## InGaZnO4 (amorphous), In atom (neighbours O at 2.03, 2.13, 2.15, 2.15 and 2.17 Å; nearest metal Ga at 2.93 Å; 2.33 Å from the defect) at an O vacancy (charge +1; the missing O was bonded to 3 In and 1 Ga; nearest metals In at 2.1 Å, In at 2.2 Å, In at 2.3 Å, Ga at 2.3 Å and Ga at 3.3 Å)
HSE06 on r2SCAN geometries results
remark: a learned potential made the glass; it may ionize in a larger cell; this form is never the stable one in HSE06
local s spin magnetization inside the PAW sphere: 0.009 electrons
atomic p spin population (PAW sphere): 0.005 electrons
on-site d spin population (PAW sphere): 0.002 electrons